Cs2InBiBr6 (space group Fm-3m), biaxially strained by +2% in the (001) plane / TPSS / theoretical Eg^dir 1.178 eV
CsCaI3 (space group Cmcm), constrained to the CsPbI3 lattice / PBEsol0 / theoretical Eg^dir 5.170 eV
C9H3BCl4F2N2 (space group P-1) / r²SCAN+D3(BJ) / theoretical Eg^dir 1.558 eV
CIN (space group Pmmn) / DD-r²SCANH / theoretical Eg^dir 7.147 eV
Al2SSe2 (space group P-3m1) / HSE03 / theoretical Eg^dir 1.867 eV
ZnAs2Te (space group R3m) / HSE06+D3(BJ) / theoretical Eg^dir 1.285 eV / harmonic mean of the directional hole effective masses 0.247 m_e
AlAsSiS (space group P3m1), +0.5% biaxial strain in the (0001) plane / optB88-vdW / theoretical Eg^dir 2.089 eV
C4H5ClN2O4 (space group P2_1/c), at 4.5 GPa / r²SCAN+rVV10 / theoretical Eg^dir 3.565 eV
YScIn2N4 (space group I-4m2), on the lattice of YScGa2N4 / r²SCANh / theoretical Eg^dir 3.170 eV / optical transition energy (median) 7.211 eV
KZn4As3 (space group P4/mmm) / B1WC / theoretical Eg^dir 0.848 eV
AsOF (space group P2_1), starting from the P1 structure / DD-r²SCANH / theoretical Eg^dir 7.200 eV
Mg3PbSe2Te2 (space group Fmm2) / HISS / theoretical Eg^dir 2.617 eV / harmonic mean of the directional hole effective masses 0.761 m_e
C16H8F2N2S2 (space group P21/c) / PBEsol0 / theoretical Eg^dir 1.557 eV
Pb3Te2Br2 (space group C2/m) / DD-PBE0 / theoretical Eg^dir 1.459 eV
MgZnAl4O8 (space group Amm2) / mBJ / theoretical Eg^dir 6.001 eV
MgZn5O6 (space group C222) / HSE06+D3(BJ) / theoretical Eg^dir 2.799 eV